formula & space group & functional & remark & highest zone-center phonon [cm-1] \\
\hline
rhombohedral Fe$_{2}$Co$_{4}$InGe (iron cobalt indium germanide) & R$\bar{3}$m & SevenNet-0 (machine-learned potential) & without LO-TO splitting & 235 \\